formula; symmetry; case; method; remark; result
the reaction HCOOH* → HCOO* + H* on Ru(0001) precovered with 9.8 O per nm²; -; 1.02 nm² cell; optB88-vdW//rev-vdW-DF2; "the same calculation in rev-vdW-DF2 missed its lab check on clean surfaces' barriers; any barrier to entering the layer is left out"; apparent activation energy relative to the gas-phase reactant -0.22 eV
antipolar Pbca phase of Hf0.5Zr0.5O2 with Y substituted on 12.5% of the cation sites and 3.12% of the O sites vacant for charge compensation; -; in-plane lattice fixed to the polar phase's (111) plane at 0% biaxial strain, most stable orientation of this phase, one Hf14Zr14Y4O62 special quasirandom structure; r2SCAN+rVV10; -; "volume per cation 34.03 Å^3; mean biaxial stress (tension positive) -0.8 GPa"
zircon-type ZrSiO4; -; N_i; HSE06 hybrid DFT; "a lower state may be missing; this method missed its lab check on levels"; 300 K emission peak width (FWHM) for capture of a CBM electron by the 0 charge state 0.89 eV
V_Ga near the interface of HfO2 with the (110) face of GaAs; -; 3.3 Å into GaAs from interface 2, lower (110) face of GaAs against HfO2, site bonded to 4 As; HSE06 hybrid DFT; "one site in one model; the defect moves or rebonds away from this site; this method missed its lab check"; "E_t − E_v (+1/-2), GaAs 0.44 eV; thermodynamic transition level (+1/-2), energy below the conduction band edge of GaAs 0.81 eV; ε(+1/-2) − E_VBM, a-HfO2 3.58 eV; E_c − E(+1/-2), amorphous HfO2 1.98 eV"
a bilayer of PtSSe (S-Pt-Se from the bottom) in AbC BcA stacking; -; sites lettered from the bottom, anions in capitals; HSE06 on r2SCAN+rVV10 geometries; not checked against measurements; computed VBM–CBM gap 1.51 eV
wurtzite zinc monoxide; P63mc, no. 186; Al_Zn–Cu_Zn pair, charge +1, spin 1/2, about Cs symmetry, nucleus: O with 1 Al at 1.77 Å, 2 Zn at 2.01 to 2.02 Å and 1 Cu at 2.18 Å, 2.18 Å from the atom with the most spin; HSE06 hybrid DFT; -; "¹⁷O principal hyperfine coupling constant (smallest in magnitude) 1.68 MHz; ¹⁷O principal hyperfine coupling constant (middle by magnitude) 2.28 MHz; principal component of A(¹⁷O) with the largest absolute value -2.46 MHz; A_iso^core(¹⁷O) 0.69 MHz"
the reaction Pt(CH3)2(cod)* → Pt(cyclo[CH2CH2CHCHCH2CHCHCH])(CH3)2* + H* on Pt(111); -; cod: 1,5-cyclooctadiene; harmonic transition-state theory on RPBE//rev-vdW-DF2; "an adsorbate's ring lies on the surface, and has nearly left its metal; it probably has a faster way to split"; log10 of the reverse rate constant in s⁻¹ at 300 °C, per site at unit coverages 6.8
SiH4* → SiH3* + H* on Mo(321) precovered with 5.4 Si/nm²; -; 1.11 nm² of surface per periodic cell; optB88-vdW//rev-vdW-DF2; "the same calculation in rev-vdW-DF2 missed its lab check on clean surfaces' barriers; an adsorbed state may be short-lived; it may split as it lands"; intrinsic activation energy of the surface step, from the adsorbed reactant 0.01 eV
C substituting for Si at the coincidence interface of C54 TiSi2(001) with Si-terminated 3C-SiC(111); -; one solute atom per 0.59 nm², matched at 3:7 surface cells, rotated by 10.7°, SiC strained by 1.6% and 1%, with a the shortest axis and c the longest; r2SCAN meta-GGA; "not checked against measurements; an idealized interface, with no sites tried inside the SiC; includes a transfer of charge that parted faces wouldn't have"; free-surface segregation energy from its most stable form, off the lattice sites beside an empty Si site, in bulk TiSi2 (negative if bound) (solute on the SiC fracture surface) -1.30 eV
HfAl2O5 glass; -; reaction Hf-O + H2 → Hf-H + H-O of one molecule with one Hf-O bond, at one 2.09 Å bond picked for a low transition state, with the attacked Hf bonded to 6 O, and the leaving O to 2 Al and 1 Hf at angles of 99° and 111° to the bond, with the molecule beside it, before it reacts; r2SCAN+rVV10; a learned potential made the glass; "Bader effective charge of the Hf being attacked 2.68 e; net atomic charge of the leaving O from Bader analysis -1.53 e; q_Bader(attacking H of the molecule) -0.03 e; AIM charge on the hydrogen atom being transferred 0.01 e"
interstitial-type H defect near the boundary of non-crystalline ZrO2 on non-crystalline Al2O3; -; on the a-ZrO2 side, 1.9 Å from interface 2, bonds: 1 O at charge +1, 2 Zr at charge -1; HSE06 hybrid DFT; "one site in one model; the H stays a proton, with its electrons on the stack's own atoms; this method missed its lab check"; effective U for charge state 0 -0.82 eV
tantalum(III) nitride; P-6m2, no. 187; Pt_N, rich limits from the elemental reference phases or the onset of spontaneous vacancy formation, neglecting secondary compound phases; optB86b-vdW on r2SCAN geometries; not checked against measurements; "solution energy of Pt under Ta-rich conditions, relative to bulk Pt 7.35 eV; solution energy of Pt under N-rich conditions, relative to bulk Pt 10.02 eV"
amorphous In-Ga-Zn oxide (In:Ga:Zn = 2:1:1); -; "In atom (bonded to 5 O; 2.64 Å from the defect) at an O vacancy with one H 3.7 Å away (charge -1; as H on metal; the missing O was bonded to 1 In, 1 Ga and 1 Zn; the metals nearest to the vacant site are In at 2.2 Å, In at 2.6 Å, Ga at 3.3 Å, Zn at 3.6 Å and Ga at 3.8 Å)"; LAK on r2SCAN geometries; "such values missed their lab check, which had only other elements; a learned potential made the glass; it may ionize in a larger cell; metals trap two of the electrons, and in HSE06 such forms are almost never as stable as charge +1; includes a lasting rearrangement of the glass"; ¹¹⁵In quadrupole coupling C_Q (eQV_zz/h) -243 MHz
adsorbate-free m-ZrO2(001); -; etch step SOCl2(g) → Cl (on 2 Zr) + SOCl (on 1 O and 2 Zr), with the surface's Zr-O parted (SOCl2 breaking its S-Cl bond), simulation cell with a 1.07 nm² cross-section parallel to the surface; RPBE//r2SCAN+rVV10; "not checked against measurements; the surface is metastable, as it has a lower form"; "adsorption energy E_ads prior to reaction, with negative values for exothermic adsorption 0.00 eV; reaction energy relative to the separated reactants -1.36 eV"
amorphous GaZnO_x (Ga/Zn = 1/2); -; "O atom (bonded to 1 Ga and 3 Zn; 3.59 Å from the defect) at interstitial H (charge +1; as a hydroxyl; nearest metals Zn at 2.5 Å, Ga at 2.5 Å, Zn at 2.6 Å, Zn at 2.9 Å and Zn at 3.1 Å)"; r2SCAN meta-GGA; "such values missed their lab check; a learned potential made the glass; the sign means little, as η is near 1"; "nuclear quadrupole coupling constant C_Q of ¹⁷O 2.87 MHz; EFG tensor asymmetry 1"
O vacancy near the interface of ZrO2/SiO2 on the (001) surface of Si; -; interface 3 (2nd SiO2/ZrO2) + 4.7 Å into a-ZrO2, site with 3 bonded Zr; HSE06 hybrid DFT; "one site in one model; a metastable level; this method missed its lab check"; "optical (vertical) transition level ε_opt(+1→0) above the valence band edge of Si 1.26 eV; E_rel (q: +1 → 0, after the vertical transition) 0.74 eV; configuration coordinate displacement ΔQ for the +1/0 transition 3.3 amu^½ Å"
amorphous In-Ga-Zn oxide (In:Ga:Zn = 2:3:1); -; "In atom (bonded to 5 O; to 6 O without the defect; 3.72 Å from the defect) at an O vacancy holding one H (charge +1; as H on metal; the missing O was bonded to 1 In, 2 Ga and 1 Zn; nearest metals Ga at 1.8 Å, Zn at 2.2 Å, In at 2.4 Å, Ga at 3.1 Å and Zn at 3.5 Å)"; r2SCAN meta-GGA; "such values missed their lab check, which had only other elements; a learned potential made the glass; includes a lasting rearrangement of the glass"; "¹¹⁵In quadrupole coupling C_Q (eQV_zz/h) 145 MHz; EFG tensor asymmetry 0.18"
amorphous multicomponent oxide with In, Ga and Zn cations in a mole ratio of 3:2:1; -; "O atom (neighbours Ga at 1.91 Å (which has 4 O), In at 2.15 Å (4 O), In at 2.15 Å (6 O), Zn at 2.18 Å (5 O); 3.19 Å from the defect) at an O vacancy with one H 3.1 Å away (charge 0; as H on metal; the missing O was bonded to 2 In and 2 Ga; the metals nearest to the vacant site are Zn at 2.2 Å, In at 2.2 Å, In at 2.3 Å, In at 2.5 Å and Ga at 3.6 Å)"; HSE06 on r2SCAN geometries; "not checked against measurements; a learned potential made the glass; it may ionize in a larger cell; this form is never the stable one in HSE06"; "contact hyperfine parameter for O-17 -76.7 MHz; principal ¹⁷O hyperfine coupling constant of smallest magnitude -69.0 MHz; intermediate-magnitude ¹⁷O A-tensor principal component -69.0 MHz; principal value of A(¹⁷O) with the largest magnitude -92.0 MHz"
otherwise clean Si(001)-2×1 with rebonded SB steps; -; reaction Cl* + H* → HCl(g) (recombinative desorption) at the two atoms of the upper terrace's last dimer (Si-Cl and Ge-H), 4.73 nm² cell; HSE06-D3(BJ)//r2SCAN+rVV10; "not checked against measurements; a bare dimer is flat rather than buckled in some state; a structure isn't fully relaxed; other bonds change too; the steps were kept buckled, though a level form with spins is lower in some methods"; ΔE to the non-interacting products (reaction energy) 2.38 eV
AlCl3 adsorbed on Al/Co-terminated CoAl(110) precovered with 6.6 CO per nm²; -; 0.91 nm² cell; rev-vdW-DF2; "this method missed its lab check on clean surfaces; the layer rearranges into a higher form than its reference, and a lower one may exist; an adsorbed state may be short-lived; it may split as it lands"; change in E_ads with respect to the pristine surface (positive = less strongly bound) 0.59 eV
Al(CH3O)2(CH3) + CH3OH → Al(CH3O)3 + CH4 (gas-phase protonolysis); -; -; transition-state theory with Eckart tunneling on CCSD(T)//ωB97X-D3(BJ); "the same calculation in ωB97M-V missed its lab check on rates; overstated, as the saddle lies below the reactants"; "decadic logarithm of the reaction rate constant in cm³ per molecule per second at 100 °C in the high-pressure limit -13.8; decadic logarithm of the reaction rate constant in cm³ per molecule per second at 200 °C in the high-pressure limit -13.9; decadic logarithm of the reaction rate constant in cm³ per molecule per second at 300 °C in the high-pressure limit -14.0; decadic logarithm of the reaction rate constant in cm³ per molecule per second at 400 °C in the high-pressure limit -14.0"
O vacancy near the interface of SiO2 on polar 4H-SiC surfaces; -; 3.1 Å into the amorphous SiO2 from interface 1, the Si face, (0001), of 4H-SiC against SiO2, total charge 0, reaction: Si-Si + a free H atom → Si• + H-Si, or a bridge of H; HSE06 hybrid DFT; "one path at one site in one model; the reactants have a lower arrangement; not checked against measurements"; "forward energy barrier 0.82 eV; ΔE = E_final − E_initial -1.23 eV"
oxygen vacancy near the interface of (110)-oriented In0.5Ga0.5As with Al2O3; -; 4.2 Å into the amorphous Al2O3 from interface 2, the lower (110) face of In0.5Ga0.5As against Al2O3, at a site bonded to 3 Al; HSE06 hybrid DFT; "one site in one model; includes a wider rearrangement of the stack; a lower structure may be missing; this method missed its lab check"; effective U for charge state +1 -0.46 eV
CaTiO3 in the perovskite structure with 1 Bi and 1 Sc substituting for Ca and Ti, respectively, per 8 f.u.; -; one special quasirandom structure, stress-free geometry, space group P1, pseudocubic a ≤ b ≤ c, mechanically clamped single domain at 0 K; r2SCAN+rVV10 with PBEsol's Born charges and ε∞; "this method missed its lab check; the perovskite cell's tilts and polarity may come from its cation order; functionals disagree on how polar it is; the cell is polar, so this may be a frozen ferroelectric's response; r2SCAN+rVV10 overestimates undoped CaTiO3's permittivity"; "minimum principal static relative permittivity 95.9; intermediate principal static relative permittivity 116; largest eigenvalue of the static dielectric tensor 137"
SrTiO3 in the perovskite structure with 1 Bi and 1 Sc substituting for Sr and Ti, respectively, per 8 f.u.; -; one quasi-random cell, stress-free, space group R3, pseudocubic axes a ≤ b ≤ c, single domain at 0 K and fixed strain; r2SCAN+rVV10 with PBEsol's Born charges and ε∞; "this method missed its lab check; the cell is polar, so this may be a frozen ferroelectric's response; omits the quantum motion that keeps real SrTiO3 non-polar"; "Tr(ε_static)/3 70.6; ε_a(0) 70.6; static permittivity ε_b 70.6; total (ionic + electronic) dielectric constant in the c direction 70.6"
the sublimation 1/2 Mg2(C9H20NSi)4(s) → MgC18H40N2Si2(g) (C9H20NSi has SMILES C[Si](C)(C)[N-]C1CCCCC1); -; molecular crystal, space group P-1, 1 formula unit per primitive cell; PBE0-D4//rev-vdW-DF2; the same calculation in rev-vdW-DF2 missed its lab check on differences between like compounds; "electronic sublimation energy (no vibrational corrections) 193.2 kJ/mol; molar sublimation enthalpy Δ_subH_m(298 K) 187.0 kJ/mol"
wurtzite AlN; P63mc; Si on Al's site next to a vacancy of N, charge -1, spin 1/2, about Cs symmetry, nucleus: N with 4 Al at 1.86 to 1.93 Å, 3.52 Å from the atom with the most spin, mean of 2 alike; r2SCAN on HSE06 geometries; in a test radical the isotropic part was over 25% off the all-electron value; "¹⁴N isotropic hyperfine coupling constant 28.1 MHz; ¹⁴N anisotropic hyperfine constant b (A∥ = a + 2b) 2.47 MHz"
amorphous SiO2 with 4.1 OH per nm²; -; "etch step (*O)2SiF2 + HF(g) + H2O(g) → (*O)SiF3 + *OH + H2O(g) (HF breaking the Si-O back bond, with H2O as the proton's relay; once the site has reacted with 1 HF), at a site where one Si atom starts bonded to F at 1.57, F at 1.58, O at 1.59, O at 1.61 Å, 1.45 nm² cell"; RPBE//r2SCAN+rVV10; "r2SCAN+rVV10 missed its lab check on barriers; one patch of a glass that a learned potential made; one site of one small amorphous model; the surface is metastable, as it has a lower form"; "reaction barrier with respect to the adsorbed reactant 0.93 eV; TS energy relative to separated reactants 0.15 eV; E_a,rev (from the adsorbed products) 0.68 eV"
La2Si2O7 glass; -; reaction La-O + CH3OH → La-OCH3 + H-O of one molecule with one La-O bond, product configuration, at one 2.36 Å La–O bond chosen for a low transition state, attacked La bonded to 6 O, leaving O bonded to 1 Si and 2 La at 101° and 165° to it; r2SCAN+rVV10; "a learned potential made the glass; other bonds change too"; "Bader effective charge of the La being attacked 2.13 e; net atomic charge of the leaving O from Bader analysis -1.51 e; QTAIM charge of the molecule's O atom -1.23 e; AIM charge on the hydrogen atom being transferred 0.65 e"
trisilicon tetranitride; P31c, no. 159; α-Si3N4-type, (0001)[-12-10] shear, other stresses relaxed; GGA-PBEsol; the indices depend on the axes' setting, which may be turned 180° about c from the usual one; "true stress in shear at 1.4% strain 1.70 GPa; true stress in shear at 3.5% strain 4.23 GPa; true stress in shear at 7% strain 8.41 GPa; true stress in shear at 10.5% strain 12.5 GPa; true stress in shear at 14% strain 16.5 GPa; true stress in shear at 17.5% strain 20.2 GPa"
amorphous InGaO_x (In/Ga = 1/2); -; O atom (bonded to 2 Ga at 1.79 to 1.83 Å), quenched sample no. 6, free of defects; r2SCAN meta-GGA; "such values missed their lab check; a learned potential made the glass"; "nuclear quadrupole coupling constant C_Q of ¹⁷O 5.54 MHz; EFG tensor asymmetry 0.53"
amorphous multicomponent oxide with In, Ga and Zn cations in a mole ratio of 4:1:1; -; "O atom (bonded to 2 In and 1 Ga; to 1 In and 2 Ga without the defect; 3.10 Å from the defect) at interstitial H (charge -1; as H on metal; nearest metals In at 1.8 Å, In at 2.1 Å, Zn at 3.0 Å, In at 3.1 Å and In at 3.4 Å)"; HSE06 on r2SCAN geometries; "such values missed their lab check; a learned potential made the glass; usually not the lowest form at this charge"; nuclear quadrupole coupling constant C_Q of ¹⁷O 3.95 MHz